A Ga atom (with a share of the trapped electrons; neighbours O at 1.84, 1.92 and 1.95 Å; nearest metal Ga at 2.47 Å; 1.65 Å from the defect) at an O vacancy with one H 2.8 Å away (charge -1; as H on metal; the missing O was bonded to 3 Ga; the metals nearest to the vacant site are Ga at 1.5 Å, Ga at 1.6 Å, Ga at 2.3 Å, Ga at 2.9 Å and Ga at 3.1 Å) in amorphous oxide of Ga and Zn in the atomic ratio 5:1 was studied in LAK ΔSCF on r2SCAN geometries (remark: not checked against measurements; a learned potential made the glass; metals trap two of the electrons; without the cell's charged background, about 0.2 eV higher per unit of positive charge), where its XPS chemical shift ΔEb of the Ga 2p level relative to its mean in the defect-free film equals -0.90 eV.
A Ga atom (neighbours O at 1.83, 1.86 and 1.87 Å; H at 1.58 Å; nearest metal Ga at 2.93 Å; 1.58 Å from the defect) at an O vacancy holding two H (charge 0; as two H on metals; the missing O was bonded to 3 Ga; nearest metals Ga at 1.9 Å, Ga at 2.0 Å, Ga at 2.1 Å, Ga at 3.7 Å and Ga at 3.9 Å) in amorphous In-Ga oxide (In:Ga = 1:5) was studied in LAK ΔSCF on r2SCAN geometries (remark: not checked against measurements; a learned potential made the glass), where its XPS chemical shift ΔEb of the Ga 2p level relative to its mean in the defect-free film equals 0.18 eV.
Within PBEsol ΔSCF on r2SCAN geometries, a Li-on-Ga substitution in GaP (charge -2, atom: Ga with 4 P at 2.31 to 2.38 Å, 3.8 Å from the defect) (remark: such values missed their lab check, which had only other elements; one k-point can split like atoms by about 0.3 eV) is found to have a Ga 2p core-level binding energy shift from the defect-free crystal of -0.64 eV.
A Ga atom (neighbours O at 1.81, 1.85, 1.88 and 1.92 Å; nearest metal Ga at 2.99 Å; 1.99 Å from the defect) at an O vacancy (charge +2; the missing O was bonded to 3 Ga; nearest metals Ga at 2.0 Å, Ga at 2.2 Å, Ga at 2.6 Å, Ga at 3.1 Å and Ga at 3.4 Å) in Ga2O3 in the amorphous phase was studied in r2SCAN ΔSCF (remark: not checked against measurements; a learned potential made the glass; without the cell's charged background, about 0.2 eV higher per unit of positive charge), where its XPS chemical shift ΔEb of the Ga 2p level relative to its mean in the defect-free film equals 0.62 eV.